DFT (LDA) gives ordered Co2FeAl0.5Ga0.5 [Pmmn] (m/n superlattice, m = 2, n = 2) a magnetocrystalline anisotropy energy density (positive for an easy axis) of 0.004 MJ/m³, a M_orb for the most magnetic atomic species of 0.052 μB, a polycrystalline Poisson's ratio ν (Hill average) of 0.304, a longitudinal sound speed in the polycrystalline material of 6.585 km/s, a transverse acoustic velocity v_T in polycrystalline form of 3.494 km/s and a Debye temperature from elastic constants of 526.4 K.